First-principles data

baddeleyite-type HfO2, S(O)–Ti(Hf) pair, charge -2, spin 1, on the O site with 3 Hf at a mean 2.08 Å, about C1 symmetry, nucleus: Hf with 6 O at 2.02 to 2.29 Å and 1 S at 2.51 Å, 3.46 Å from the atom with the most spin | DFT-HSE06 (remark: hardly checked against measurements for such a metal; the isotropic part lacks core polarization) | hafnium-177 hyperfine interaction tensor eigenvalue closest to zero 9.13 MHz | ¹⁷⁷Hf A-tensor eigenvalue of intermediate magnitude 9.33 MHz | ¹⁷⁷Hf principal hyperfine coupling constant (largest in magnitude) 9.98 MHz